DFT results

With AM05, we obtain for the (110) surface of B2 RuAl in Pm-3m (8.4 Å film) an E_surf of 2.62 J m-2.
With PBEsol, we obtain for the (010) surface of Ca2PbO4 in Pbam (4.9 Å film) an E_surf of 1.16 J m-2.
With SevenNet-0 (machine-learned potential), we obtain for a (11-20) slab of ScHgGaO₄ in R3m, #160 (6.7 Å film) an E_surf of 0.50 J m-2.
With PBEsol, we obtain for a (11-20) slab of C₇Si in P3m1, #156 (4.0 Å film) an E_surf of 2.54 J m-2.
With PBE, we obtain for the (11-20) surface of In2PAs in P3m1 (8.4 Å film) (remark: doubtful: it includes the strain energy of another functional's geometry) an E_surf of 0.43 J m-2.
With PET-MAD-S 1.6 (machine-learned potential), we obtain for a (10-10) slab of wurtzite magnesium telluride in P6₃mc, #186 (12.0 Å film) an E_surf of 0.34 J m-2.
Calculations on a (11-20) slab of ordered PbS₀.₅Se₀.₅ in R-3m, #166 (8.6 Å film) with PBE yield an E_surf of 0.26 J m-2.
With SevenNet-0 (machine-learned potential), we obtain for a (010) slab of CdSb-type zinc monoantimonide (11.7 Å film) an E_surf of 0.28 J m-2.
With PBE, we obtain for the (100) surface of In2TeS in Pmn21 (8.4 Å film) (remark: doubtful: it includes the strain energy of another functional's geometry) an E_surf of 0.21 J m-2.
Calculations on a (11-20) slab of In₂CTe in R3m, #160 (5.9 Å film) with PET-MAD-S 1.6 (machine-learned potential) yield an E_surf of 0.67 J m-2.
Calculations on the (11-20) surface of KO3Cl phase II in R3m (17.1 Å film) with PBEsol yield an E_surf of 0.13 J m-2.
With PET-MAD-S 1.6+D3(BJ) (machine-learned potential), we obtain for the (100) surface of CsLiTeO4 in I-4 (12.1 Å film) an E_surf of 0.37 J m-2.
Calculations on a (100) slab of Li₂Sn₅ in P4/mbm, #127 (15.3 Å film) with LDA (remark: doubtful: it includes the strain energy of another functional's geometry) yield an E_surf of 0.61 J m-2.
With PBEsol, we obtain for a (11-20) slab of ordered Cd₀.₅Hg₀.₅S₀.₅Te₀.₅ in P3m1, #156 (8.9 Å film) (remark: doubtful: it includes the strain energy of another functional's geometry) an E_surf of 0.15 J m-2.
With PBEsol, we obtain for the (11-20) surface of CaZn2Sb2 in P-3m1 (4.4 Å film) an E_surf of 0.50 J m-2.
Calculations on the (11-20) surface of PbSiGe2 in R3m (8.3 Å film) with PBE yield an E_surf of 0.61 J m-2.
Calculations on the (11-20) surface of Li3InGa in R3m (6.9 Å film) with PBEsol (remark: doubtful: it includes the strain energy of another functional's geometry) yield an E_surf of 0.78 J m-2.
With PET-OMAD-S+D3(BJ) (machine-learned potential), we obtain for a (11-20) slab of ordered CdS₀.₅Se₀.₅ in P3m1, #156 (8.6 Å film) an E_surf of 0.55 J m-2.
With r2SCAN, we obtain for the (110) surface of Sc4InN5 in I4/mmm (9.1 Å film) an E_surf of 1.24 J m-2.
With PBEsol, we obtain for a (001) slab of Fe (iron) in Im-3m, #229 (13.8 Å film) (remark: doubtful: it includes the strain energy of another functional's geometry) an E_surf of 3.43 J m-2. Experimentally, Fe (bcc, Im-3m) has a mean surface energy of 2.1 J/m².
With vdW-DF-C09, we obtain for a (100) slab of orthorhombic perovskite strontium hafnate in Pnma, #62 (11.6 Å film) (remark: doubtful: it includes the strain energy of another functional's geometry) an E_surf of 1.70 J m-2.
With r2SCAN, we obtain for a (010) slab of ordered PtS₀.₅SeTe₀.₅ in Cm, #8 (7.6 Å film) (remark: doubtful: it includes the strain energy of another functional's geometry) an E_surf of 1.00 J m-2.
Calculations on a (11-20) slab of In₂AlNP₂ in P3m1, #156 (7.7 Å film) with PET-OMat-S (machine-learned potential) yield an E_surf of 0.62 J m-2.
Calculations on the (10-10) surface of wurtzite ZnS in P63mc (6.6 Å film) with LDA (remark: doubtful: it includes the strain energy of another functional's geometry) yield an E_surf of 0.67 J m-2.
Calculations on a (010) slab of Fe₅Ni in Cmmm, #65 (5.9 Å film) with SevenNet-0 (machine-learned potential) yield an E_surf of 1.38 J m-2.
With LDA, we obtain for a (11-20) slab of Al₂O₃ (alumina) in R3m, #160 (6.0 Å film) (remark: doubtful: it includes the strain energy of another functional's geometry) an E_surf of 1.81 J m-2. In the lab, Al2O3 (phase not stated) shows a mean surface energy of 0.9 J/m².
Calculations on the (010) surface of TaNbAsP in Imm2 (5.1 Å film) with revPBE (remark: doubtful: it includes the strain energy of another functional's geometry) yield an E_surf of 2.39 J m-2.
With r2SCAN+rVV10, we obtain for a (11-20) slab of GaAl₂Sb₃ in P3m1, #156 (6.5 Å film) (remark: doubtful: it includes the strain energy of another functional's geometry) an E_surf of 0.76 J m-2.
Calculations on a (001) slab of C49 zirconium disilicide (3.7 Å film) with PET-OMat-S (machine-learned potential) yield an E_surf of 1.53 J m-2.
With PBEsol, we obtain for a (010) slab of ordered Mg₀.₂₅Cd₀.₂₅Zn₀.₅O in Cm, #8 (6.7 Å film) an E_surf of 0.99 J m-2.
Calculations on the (001) surface of orthorhombic NiGe in Pnma (11.5 Å film) with LDA (remark: doubtful: it includes the strain energy of another functional's geometry) yield an E_surf of 1.92 J m-2.
Calculations on a (100) slab of Ni₂MnGa in I4/mmm, #139 (5.7 Å film) with PET-OMat-S (machine-learned potential) yield an E_surf of 1.78 J m-2.